First-principles data

| formula | symmetry | functional | calculated widest gap near the Fermi level [eV] | calculated gap between filled and empty levels [eV] | experimental value |
|---|---|---|---|---|---|
| Li2ZnGeS4 | #7 | HSE06 | 3.909 | 3.909 | band gap = 3.49 eV (β, monoclinic) |